tetragonal InTc2Zr3 (#123) by r2SCAN → heat of formation -0.46 eV/atom
orthorhombic Zr2Se2S (#70) by r2SCAN+rVV10 → heat of formation -1.69 eV/atom
hafnium indium carbide MAX phase (#194) by r2SCAN+rVV10 → heat of formation -0.84 eV/atom
double perovskite OsMgSr2O6 by r2SCAN → heat of formation -2.49 eV/atom
orthorhombic Al4CuCe (#63) by r2SCAN → heat of formation -0.40 eV/atom
Fe5Ga (Cmmm) by r2SCAN → heat of formation -0.07 eV/atom
hexagonal CoFe4Th (#187) by r2SCAN → heat of formation -0.03 eV/atom
hexagonal Ti3Zr (#194) by r2SCAN → heat of formation 0.04 eV/atom
orthorhombic ScZnCsS3 (#63) by r2SCAN → heat of formation -1.68 eV/atom
cubic InPdLi2 (#216) by PBEsol → heat of formation -0.49 eV/atom
cubic Pd20Y3P6 (#225) by r2SCAN → heat of formation -0.77 eV/atom
orthorhombic SnMnMgO4 (#74) by r2SCAN+U → heat of formation -2.31 eV/atom